Simulation summary

Compound	Space group	Case	Theory	Result	experiment
monoclinic MgCo₂Ga₄Ge	P2, #3	-	rev-vdW-DF2	ρ 6.48 g/cc; energy relative to the most stable decomposition products 34 meV per atom; DOS at E_F 0.21 per eV per atom	-
trigonal Ba₅W₄O₁₅	P3̄m1, #164	-	r2SCAN+rVV10	ρ 8.45 g/cc; energy relative to the most stable decomposition products 40 meV per atom; atomisation energy per atom 6.50 eV atom⁻¹; DOS at E_F 0.12 per eV per atom	-
triclinic Sc₁₁V₄O₂₅	P1, #1	-	r2SCAN+U	volume per atom 11.0 Å3/atom	-
monoclinic Ra₅PS₃	Cm, #8	-	r2SCAN+rVV10	volume per atom 40.5 Å3/atom	-
tetragonal Ba₄PbAcIn₂O₁₀	P4/mmm, #123	-	GGA-PBEsol	G 44 GPa; modulus of elasticity in tension 114 GPa	-
orthorhombic WO₃	P2₁2₁2₁, #19	-	r²SCAN	ρ 5.71 g/cc; energy relative to the most stable decomposition products 25 meV per atom; atomisation energy per atom 6.41 eV atom⁻¹	WO3 (P21/c): density 7.16 g/cm³, cohesive energy 2439.8 kJ/mol, or 6.3217 eV per atom (standard enthalpy of atomisation at 298 K)
cubic Sc₄NiPd₃	Im3̄m, #229	neutral vacancy on the Pd sublattice	r²SCAN	total magnetic moment difference (cell with one vacancy minus perfect cell) 0.00 μ_B	-
Sr2NiIrO6	Pmn21	-	r2SCAN+U	bulk elastic modulus 142 GPa	-